crystal; case; functional; remark; log stability constant (log₁₀ K) at 25 °C
displacement of H2O from [Ga(H2O)6]³⁺ by C2H4N4 to form [Ga(C2H4N4)(H2O)5]³⁺ in aqueous solution; ligand, in any protonation state: 3-amino-1,2,4-triazole; ωB97M-V/SMD//B3LYP-D4 with 12 explicit outer waters plus a DLPNO-CCSD(T) correction found without them; "the same calculation in ωB97M-V/SMD missed its lab check; the method's mean absolute error on like measurements is 2.3 log units"; 4.7